strontium calcium selenide (SrCa₃Se₈) (space group P2) / SCAN (remark: doubtful) / orientationally averaged effective hole mass (harmonic average) 1.002 m_e
Sc₂Se₃ (scandium sesquiselenide) (space group Pnma) / rVV10 (remark: doubtful: the gap is so narrow that the bands may be inverted) / orientationally averaged effective hole mass (harmonic average) 0.554 m_e
Cs₄HCl₂Br (space group P2/m) / vdW-DF-cx / V/N 40 Å³ per atom
SiC₂As₄ (space group Pn3̄m) / PET-MAD-S 1.6 (machine-learned potential) / lowest Γ-point phonon frequency excluding acoustic modes (imaginary reported as negative) -226.0 cm-1
Zr4LiZn3 (space group P4/mmm) / PET-OMat-S (machine-learned potential) / formation energy per atom -0.1 eV per atom
aluminum indium oxide (AlInO₂) (space group I4mm), ε_[110] = +2%, uniaxial / MACE-MPA-0 (machine-learned potential) / E(ε) − E(0) 4.161 meV atom⁻¹ / σ (uniaxial, tension positive) 4.213 GPa
TiTaNbC3 (space group P4mm) / r2SCAN+rVV10 / V/N 11 Å³ per atom
TaNb3W2Mo2 (space group I4mm) / GGA-PBEsol / density of states N(E) averaged over approximately EF ± 0.4 eV 0.683 states/eV per atom / modulus of rigidity (Hill average) 90.31 GPa / polycrystalline Young's modulus (Hill) 241.3 GPa / Γ-point frequency of the computational cell's topmost phonon branch 262.3 cm-1 / mixing energy relative to Ta₂WMo and Nb₂WMo in the P4/mmm structure -0.802 meV atom⁻¹ / VRH Poisson's ratio 0.336
FrScO2 (space group I-42d) / r²SCAN / Debye temperature ΘD from the average sound velocity 194.7 K
potassium silver aluminum fluoride (KAgAlF₆) (space group C2) / GGA-PBEsol / bulk modulus 32 GPa
Hf2S2SeTe (space group P3m1) / r2SCAN+rVV10 / density of states N(E) averaged over approximately EF ± 0.2 eV 0.168 states/eV per atom
PdMg5 (space group P-62m) / BEEF-vdW / density of states N(E) averaged over approximately EF ± 0.2 eV 0.373 states/eV per atom
MgBe₇S₅Se₃ (space group P3m1) / r2SCAN+SOC / formation energy per atom -1.1 eV per atom
In4Ga2Sb3As3 (space group P3m1) / r²SCAN / crystallographic density Dx 5.513 g/cc / mean NN distance 2.643 angstrom / length of lattice vector a 4.381 angstrom / c-axis lattice parameter 21.54 angstrom / average distance from the Sb site to its 4 nearest neighbors 2.727 angstrom
calcium platinum oxide (Ca₃PtO₄) (space group I4/mmm) / HSE / calculated minimum vertical band gap 4.000 eV
Y-Cu-Au compound Y₁₀CuAu (space group I4/mmm) / HSE / formation energy per atom -0.1 eV per atom